[GFN1-xTB (tight binding)] Sn2SiGe2 in R3m: mixing enthalpy with respect to R3m Sn2Si3 and R3m Sn2Ge3 = -68.49 meV/atom